Y$_2$NiSb (Amm2, orthorhombic) / r2SCAN / absorption cross section per unit volume of a small sphere in water from 400 to 700 nm 20 μm²/μm³ / absorption cross section per unit volume of a small sphere in water from 700 to 1350 nm 6.1 μm²/μm³
Ca$_2$MgAu$_9$Zn$_2$ (C222, orthorhombic) / r2SCAN / absorption cross section per unit volume of a small sphere in water from 400 to 700 nm 22 μm²/μm³ / absorption cross section per unit volume of a small sphere in water from 700 to 1350 nm 4.2 μm²/μm³
TiMoB$_3$ (Cmcm, orthorhombic) / r2SCAN / absorption cross section per unit volume of a small sphere in water from 400 to 700 nm 13 μm²/μm³ / absorption cross section per unit volume of a small sphere in water from 700 to 1350 nm 4.4 μm²/μm³
Zr$_3$Al$_3$Si$_2$ (P$\bar{6}$2m, hexagonal) / r2SCAN / absorption cross section per unit volume of a small sphere in water from 400 to 700 nm 11 μm²/μm³ / absorption cross section per unit volume of a small sphere in water from 700 to 1350 nm 4.4 μm²/μm³